According to rev-vdW-DF2 on r²SCAN+rVV10 geometries, the reaction S-S + H2 → S-H + H-S of one molecule with one S-S bond in glassy GeS2 (at one 2.05 Å bond picked for a low transition state and as typical, with the attacked S bonded to 1 S and 1 Ge, and the leaving S to 1 S and 1 Ge at an angle of 100° to the bond) (remark: barely checked against measurements; a learned potential made the glass; other bonds change too; probably about 0.2 eV too low, to judge by coupled cluster on molecules) has a barrier to reaction from the molecule's energetically most favourable state beside the bond of 1.83 eV.
At the rev-vdW-DF2//r²SCAN+rVV10 level, the ligand transfer F* + SiBr(CH3)3 → Br* + SiF(CH3)3, which hands Br to a top Li atom (originally bonded to 5 F) on (100)-oriented LiF surface (1.18 nm² supercell) (remark: r2SCAN+rVV10 missed its lab check on barriers) shows a reaction barrier with respect to the adsorbed reactant of 1.30 eV, a transition-state energy vs. reactants at infinite separation of 1.06 eV and a reverse barrier height referenced to the adsorbed products of 0.69 eV.
At the ωB97M-V//r²SCAN+rVV10 level, the reaction AsH3(g) + Cl* → AsH2* + HCl(g) (exchange with a surface group; the two bonds swap partners) at a surface Sn atom next to Ge on Cl-terminated Ge(001)-(2×1) (2.56 nm² supercell) (remark: not checked against measurements) shows an activation energy with respect to the adsorbed reactant of 0.90 eV, a saddle-point energy relative to the separated reactants of 0.64 eV, an Eb,rev referenced to the adsorbed products of 0.90 eV and an energetic span of the reaction path, desorption included (largest rise from any state to a later one) of 0.90 eV.
According to RPBE//r²SCAN+rVV10, the etch step (*NH)2(*O)Si(OH) + HF(g) + HF(g) → (*NH)(*O)SiF(OH) + *NH2 + HF(g) (HF breaking the Si-N back bond, with a second HF as the proton's relay) on amorphous Si2N2O with 1.7 NH2, 3.4 OH and 3.4 NH per nm² (at the Si that starts bonded to O at 1.62, O at 1.66, N at 1.70 and N at 1.73 Å, whose 1.73 Å bond breaks, 1.18 nm² cell) (remark: r2SCAN+rVV10 missed its lab check on barriers; a higher saddle may lie on the way; its edge-sharing tetrahedra may be unusually reactive; one patch of a glass that a learned potential made; one site of one small amorphous model; the surface is metastable, as it has a lower form) has a reaction barrier measured from the adsorbed initial state of 0.82 eV, a relative TS energy (separated reactants = 0) of -0.16 eV and a reverse activation barrier with respect to the adsorbed final state of 0.69 eV.
According to r²SCAN+rVV10, the reaction B2H6 → H* + B2H5* (dissociative adsorption) on clean Co(0001) (0.84 nm² supercell) (remark: this method missed its lab check on barriers; no saddle was found) has a ΔE‡ (from the start of the path) of 0.00 eV.
According to PBE0-D3(BJ) on r²SCAN+rVV10 geometries, the reaction B-N + H2S → B-SH + H-N of one molecule with one B-N bond in non-crystalline sp² BN (for the bond with the lowest-energy transition state found) (remark: barely checked against measurements; the glass is a bond-switching model; probably about 0.2 eV too low, to judge by coupled cluster on molecules) has a barrier to reaction from the molecule's energetically most favourable state beside the bond of 0.59 eV.
According to r²SCAN+rVV10, the ligand transfer F* + Zn(CH3)2 → CH3* + ZnF(CH3), which hands CH3 to a top In atom (originally bonded to 3 O and 3 F) on bixbyite-structure In2O3(111) fluorinated to 3.4 F per nm² (1.78 nm² supercell) (remark: this method missed its lab check on barriers; a higher saddle may lie on the way; the barrier may be largely the molecule's release from another site; the reagent may bind far more strongly at the surface's O) has a reaction barrier with respect to the adsorbed reactant of 1.13 eV and an effective barrier including desorption, defined as the largest rise from any state to a later state of 1.86 eV.
At the HSE06-D3(BJ)//r²SCAN+rVV10 with a ωB97M-V cluster correction level, the reaction SiH2Br2(g) → SiH2Br* + Br* (dissociative adsorption) at the two atoms of one dimer (bare Ge and bare Ge) on H-terminated Ge(001)-(2×1) except at the reaction site (2.56 nm² supercell) (remark: r2SCAN+rVV10 missed its lab check on barriers; a barrierless path may exist) shows an activation energy with respect to the adsorbed reactant of 0.29 eV, a saddle-point energy relative to the separated reactants of -0.30 eV, a reverse barrier of 1.57 eV and an Ea,overall (largest energy increase from any state to a later one) of 0.29 eV.